First-principles data

| compound | symmetry | case | functional | remark | total-energy difference E − E(ordered Pmc21) [meV per atom] |
|---|---|---|---|---|---|
| MgCdTe2 | P1 | Cm order with 58% unlike pairs | DFT (r2SCAN) | - | -0.052 |
| ordered InAs0.5Sb0.5 | Cm, no. 8 | - | AM05 | doubtful: it includes the strain energy of another functional's geometry | 11.31 |
| TiNbCo2Cu | P4_2/mnm, no. 136 | - | optPBE-vdW | doubtful: it includes the strain energy of another functional's geometry | -0.495 |